Calculated properties

We ran r2SCAN on F₇KMg₂Rb₂ in I4/mmm and found that its mean Bader basin volume V_Bader of Rb is 24.1 Å^3, its mean Bader basin volume V_Bader of K is 17.0 Å^3, its mean Bader basin volume V_Bader of Mg is 4.5 Å^3 and its mean Bader basin volume V_Bader of F is 14.5 Å^3.
When iridium-193 Mössbauer spectra of InIr₄Sb₁₂ in Im3̄ is calculated with r2SCAN, the Ir IS vs. Ir metal is -0.55 mm/s.
We ran r2SCAN on Au₂Pd₃Zn₂ in R3̄m and found that its shortest Pd–Zn distance is 2.51 Å and its shortest Pd–Au distance is 2.76 Å.
We ran r2SCAN on YCu11Si in C2/m and found that its Cu–Cu nearest-neighbor distance is 2.36 Å, its shortest Cu–Si distance is 2.36 Å and its shortest Y–Cu distance is 2.99 Å.
We ran r2SCAN+rVV10 on Br₂I₂Rb₆Te in C2/m and found that its n(I 5p) per atom summed over filled states is 5.7, its DOS-weighted average of E − E_VBM over occupied I 5p states is -2.32 eV, its n(Br 4p) per atom summed over filled states is 5.8 and its DOS-weighted average of E − E_VBM over occupied Br 4p states is -2.85 eV.
When BaSr2Ir in Cmcm is calculated with r2SCAN+rVV10, the 450 nm reflectance is 44 %, the 550 nm reflectance is 47 %, the 633 nm reflectance is 47 % and the 650 nm reflectance is 46 %.
When As₂BiMnO₈ in I4̄m2 is calculated with r2SCAN+U, the atomic volume is 12.7 Å^3/atom.
We ran r2SCAN on wolframite-type InO₄V in P2/c and found that its CBM effective mass is 2.60 m₀.
We ran r2SCAN on IrLaSn in Pnma and found that its real part of the dielectric function at 633 nm is 0.65 and its ε_2 at 633 nm is 14.
When Se₃Si₂TeY₆ in C2/m is calculated with r2SCAN+rVV10, the ρλ along the worst axis is 35.9 ×10⁻¹⁶ Ω m².
When Mg2RuGa6 in P-3m1 is calculated with r2SCAN, the spectral position of the reflectivity minimum is 580 nm and the dip reflectance is 55 %.
When CeGeSe₄Tl₂ in P2/m is calculated with r2SCAN+rVV10, the electric field gradient V_zz at Ge is 1.82 ×10²¹ V/m², the (V_xx − V_yy)/V_zz at the Ge site is 0.20, the abs(C_Q) for Ge is 8.64 MHz and the highest pure quadrupole resonance frequency of germanium is 1.43 MHz.